Simulation summary

Crystal & Space group & Case & Method & Density of states within about 0.4 eV of the Fermi energy [states/eV per atom] \\
\hline
MgTi4InN2 & No. 187 & O incorporated on the N sublattice, site fraction 1/8 & r2SCAN & 0.549 \\